First-principles data

## BaMgS₂O₈ (space group R-3)
r2SCAN+D4 results
volume: 12.5 Å³/atom